DFT results

the reaction step from Al(CH3)3Cl* and MoCl4* to Al(CH3)2Cl* and Mo(CH3)Cl4* on the Mo(111) facet was studied in RPBE//rev-vdW-DF2 (remark: the path may rise further; the barrier may be far too high, as the path may not begin at the reactant's lowest pose; only an estimate, as no saddle converged; further bonds break past the saddle), where its Ea relative to separately adsorbed reactants equals 0.57 eV. Within PBEsol ΔSCF on r²SCAN+rVV10 geometries, a surface Ir atom (bonded to 9 Ir, and to W of the adsorbate; 0.3 Å above the adsorbate-free surface's top heavy atom) beside intact adsorbed WCl6 on adsorbate-free Ir(111) (surface coverage 0.98 nm⁻²) (remark: its lab check passed, but had no case like this; at best metastable, as a reacted form is lower) is found to have an EB(Ir 4f7/2) (EF = 0, calibrated to one experimental line) of 60.74 eV and a ΔBE(Ir 4f7/2) vs. the substrate peak of -0.06 eV. The Ge_{Si}-C_{Si} associate in alpha-quartz silica (net magnetization 1 μB (q = +1), 0 μB (q = 0)) was studied in DFT (r2SCAN) (remark: other motions may carry the capture; one vibration describes it poorly; from an extrapolated curve; such barriers missed their lab check, and real ones can be far lower), where its non-radiative electron-capture barrier by Marcus theory, starting from charge state +1 equals 2.27 eV. V_Al near the SiO2/Al0.25Ga0.75N interface on the polar faces of Al0.25Ga0.75N (0.6 Å into the Al0.25Ga0.75N from interface 1, the metal face, (0001), of Al0.25Ga0.75N against SiO2, at a site bonded to 3 N + 1 O) was studied in hybrid DFT (HSE06) (remark: one site in one model; includes a wider rearrangement of the stack; a broken-symmetry spin state; this method missed its lab check), where its Hubbard U of the defect level, U_eff, with q = +1 as the middle charge state equals 0.41 eV and its Hubbard U of the defect level, U_eff, with q = 0 as the middle charge state equals -0.81 eV. Within hybrid DFT (HSE06), interstitial Be in diamond cubic Si in Fd-3m (charge +1, spin 1/2, about D3d symmetry, nucleus: Si with 4 Si at 2.35 to 2.36 Å, 3.56 Å from the atom with the most spin, mean of 2 alike) (remark: the isotropic part lacks core polarization) is found to have a ²⁹Si isotropic hyperfine coupling constant of -47.8 MHz and a ²⁹Si anisotropic HFCC A_aniso (A∥ = A_iso + 2A_aniso) of 0.15 MHz. The recoil ejection of Zr from the surface of bare monoclinic ZrO2(-111) (kick along the outward normal to the Zr atom, which has 6 Zr-O bonds to the surface and lies 0.90 Å below the highest atom, 1.33 nm² cell at 0 K, one trajectory after a recoil of 18.23 eV, the departing fragment being the kicked atoms with any ligands that hung on them, less any that have broken away) was studied in r²SCAN molecular dynamics, where its sphere-projected magnetic moment of the leaving fragment at 8.68 fs equals 0.00 Bohr magnetons, its sphere-projected magnetic moment of the leaving fragment at 18.25 fs equals 0.00 Bohr magnetons, its sphere-projected magnetic moment of the leaving fragment at 27.19 fs equals 0.00 Bohr magnetons, its sphere-projected magnetic moment of the leaving fragment at 39.89 fs equals 0.00 Bohr magnetons, its sphere-projected magnetic moment of the leaving fragment at 55.11 fs equals 0.00 Bohr magnetons and its sphere-projected magnetic moment of the leaving fragment at 77.9 fs equals 0.00 Bohr magnetons. an NbOI2-type monolayer of NbOBr2 (at -1% biaxial strain, in a form with no polar shift, on the polar form's lattice) was studied in r²SCAN+rVV10 (remark: not checked against measurements), where its E − E_polar equals 4.3 meV per 8-atom cell. Within r²SCAN-D4/SMD//B3LYP-D4, the aqueous cleavage of the Si-N bond of Si(NH2)(OH)2-N(SiH3)2 (a cluster model of silicon nitride) by OH⁻ with N(CH3)4⁺ (3 further explicit waters, etchant at 1 mol/L, its parts already together, associative path) (remark: this method missed its lab check; the change with temperature is unreliable; ωB97M-V's Si-N barriers are far below those from measured etch rates) is found to have a log10 of the Eyring rate constant per bond (s⁻¹) at 80 °C and 1 M preassociated etchant of 3.6.